When Hf9Zr12N22 (space group R-3m) is calculated with DFT-r2SCAN, the formation energy is -1.91 eV per atom.
We ran r2SCAN+rVV10 on Cl6MgSr2 (space group P-3, no. 147) and found that its formation energy is -2.66 eV per atom.
When Ni4SiYb (space group Cmmm, no. 65) is calculated with DFT-PBEsol, the formation energy is -0.55 eV per atom.
We ran DFT-r2SCAN on AsSc3Se (space group P4/nmm, no. 129) and found that its formation energy is -1.38 eV per atom.
When B14CdSbTi8 (space group P-3m1, no. 164) is calculated with DFT-r2SCAN, the formation energy is -0.98 eV per atom.
When As3Ni2RhY3 (space group Cmcm, no. 63) is calculated with DFT-r2SCAN, the formation energy is -1.19 eV per atom.
We ran DFT-HSE06 on irarsite (IrAsS) (space group P213) and found that its formation energy is -0.78 eV per atom.
When Au2CuTi3 (space group Pmma, no. 51) is calculated with DFT-r2SCAN, the formation energy is -0.34 eV per atom.
We ran DFT-r2SCAN on NaO24TcY11Zr3 (space group P1, no. 1) and found that its formation energy is -3.54 eV per atom.
We ran DFT-r2SCAN on MgCrPt4 (space group P4/mmm) and found that its formation energy is -0.49 eV per atom.
We ran DFT-r2SCAN on NaCa3SbO6 (space group R-3c) and found that its formation energy is -2.61 eV per atom.
When AuBaBi (space group P63/mmc, no. 194) is calculated with r2SCAN+rVV10, the formation energy is -0.92 eV per atom.
When IMg12SbTe10 (space group Pmm2, no. 25) is calculated with r2SCAN+rVV10, the formation energy is -0.97 eV per atom.
When AlC2ClTi4 (space group P63/mmc, no. 194) is calculated with DFT-r2SCAN, the formation energy is -0.95 eV per atom.
We ran DFT-r2SCAN on Dy5Os2O12 (space group C2/m) and found that its formation energy is -3.01 eV per atom.
When ilmenite-type MnGeO3 (space group R-3) is calculated with r2SCAN+U+rVV10, the formation energy is -2.00 eV per atom.
When AlO3Sc perovskite (space group Pnma, no. 62) is calculated with DFT-r2SCAN, the formation energy is -3.57 eV per atom.
We ran DFT-r2SCAN on HZn12Zr4 (space group C2/m, no. 12) and found that its formation energy is -0.28 eV per atom.
When Hf4WC5 (space group P63/mmc) is calculated with DFT-r2SCAN, the formation energy is -0.89 eV per atom.
When Pt6SbTi (space group R-3m, no. 166) (NSP calculation) is calculated with DFT-r2SCAN, the formation energy is -0.52 eV per atom.
We ran r2SCAN+rVV10 on ordered Hg0.5Cd0.25Zn0.25Te (space group R3m, no. 160) and found that its formation energy is -0.33 eV per atom.
We ran DFT-r2SCAN on GaNb3O6 (space group P63/mcm, no. 193) and found that its formation energy is -2.41 eV per atom.
We ran r2SCAN+rVV10 on NaCdAlS3 (space group Cc) and found that its formation energy is -1.19 eV per atom.
When C3NRe6 (space group P-6m2, no. 187) (NSP calculation) is calculated with DFT-r2SCAN, the formation energy is -0.02 eV per atom.